ωB97M-V//ωB97X-D3(BJ) gives gaseous NbH5 (name: niobium pentahydride) a weight of Nb-centered 4d orbitals in the relaxed anion's excess-electron orbital of 99 % and a r.m.s. radius of the attached electron's orbital in the geometry-optimised anion of 1.3 Å.
LDA on r2SCAN+rVV10 geometries gives an M-phase (P21/c) HfO2 (001) film with 6 layers of metal ions and vacuum on both sides (2 H2O adsorbed on each surface per 26 Å² cell) (remark: the same calculation in r2SCAN+rVV10 missed its lab check) a γ_surf (mean of both faces, relative to the crystal and free H2O at 0 K) of -0.41 J/m² and a mean H2O uptake energy per molecule, relative to the adsorbate-free film (negative if downhill) of -1.970 eV.
DFT (r2SCAN) predicts that wurtzite-structure GaN (monodomain (0001) layer at a biaxial strain of +3%) (remark: not checked against measurements) has an out-of-plane d33,f of a substrate-clamped film of 3.19 pm/V.
PBEsol on rescaled r2SCAN geometries predicts that a substrate-free layer, 1.05 nm thick, parallel to the (100) plane of AlIr (space group Pm-3m, #221) (conduction along [010] at 300 K, 7 layers of atoms, each face ending in aluminum) (remark: not checked against measurements) has a conductance per unit width in the ballistic limit of 8.53 G₀/nm, a conductance per unit cross-section in the ballistic limit of 0.631 ×10¹⁵ S/m², a Sharvin conductance per unit area relative to the bulk value of 1.84, a σ/σ_bulk in the constant relaxation time approximation with τ = τ_bulk of 1.15 and a percentage of ballistic conductance carried by majority-spin electrons of 59 %.
r2SCAN molecular dynamics gives the recoil ejection of Mo from the surface of H-modified Mo(110) (4.8 H nm⁻² added to the bare surface) (kick along the outward normal to the Mo atom, which has 10 Mo-Mo and 2 Mo-H bonds to the surface and lies 1.10 Å below the highest atom, 0.84 nm² cell at 0 K, one trajectory after a recoil of 8.122 eV) an instantaneous restoring force experienced by Mo at time 139.39 fs of 0.84 eV/Å and an instantaneous restoring force experienced by Mo at time 181.19 fs of 0.39 eV/Å.
DFT (r2SCAN) gives the point defect S_Ge in alpha-Ge a Bader charge on S for defect charge state q = +2 of -0.75 e, a Bader charge on S for defect charge state q = +1 of -0.73 e and a Bader charge on S for defect charge state q = 0 of -0.71 e.
LAK gives PtLa (space group Cmcm, #63) (remark: not checked against measurements) a ρ₀λ product along a (constant mean free path approximation) of 11.3 ×10⁻¹⁶ Ω m², a ρ₀λ product along b (constant mean free path approximation) of 15.2 ×10⁻¹⁶ Ω m², a product of bulk resistivity and electron mean free path for current along c, with constant mean free path of 8.56 ×10⁻¹⁶ Ω m² and a product of bulk resistivity and electron mean free path, averaged over current directions, with constant mean free path of 11.1 ×10⁻¹⁶ Ω m².
r2SCAN+rVV10 predicts that a short-circuited Ir(111)/Hf0.5Zr0.5O2(111)/Ir(111) capacitor with the film in the ferroelectric Pca2_1 phase (6 cation planes thick, ordered alloy, fcc Ir strained to fit the film, abrupt single-domain model, polarization counted from cubic fluorite, at the interface that the polarization points toward) (remark: not checked against measurements) has a vertical distance between the outermost film cations and the electrode's surface plane of 2.77 Å, a first-layer buckling of the electrode of 0.18 Å, a total Bader charge in the interface-side half of the electrode slab of -1.38 e/nm², a Bader atomic charge averaged over the film's outermost O atoms of -1.24 e and a signed distance from the film's outermost cation plane to its outermost oxygen atom (outward positive) of 0.78 Å.